Calculated properties

Pb3As2O8 (space group C2/m)
functional: DFT-LDA
remark: doubtful: it includes the strain energy of another functional's geometry
E_form: -1.54 eV atom⁻¹
expt.: Pb3As2O8 (P21/c): formation enthalpy = -1780.2 kJ/mol (298 K)

InGa2BP4 (space group R3m)
functional: LAK
remark: doubtful: it includes the strain energy of another functional's geometry
E_form: -0.25 eV atom⁻¹

Bi2Au2Sn (space group P3m1)
functional: r2SCAN meta-GGA
E_form: 0.06 eV atom⁻¹

Pt3PdSe8 (space group R-3m)
functional: rMS-RPBEl
remark: doubtful: it includes the strain energy of another functional's geometry
E_form: -0.29 eV atom⁻¹